bare MgO(100), surface Mg atom (bonded to 5 O, and to F of the adsorbate; 2.2 Å below the adsorbate-free surface's top heavy atom) beside reacted F2 (split into 2 × F (on Mg)), coverage 0.71 per nm²
functional: HSE06 ΔSCF on r2SCAN+rVV10 geometries
remark: its lab check passed, but had no case like this; other products may be lower
Mg 2p3/2 binding energy shift relative to the substrate peak: 0.14 eV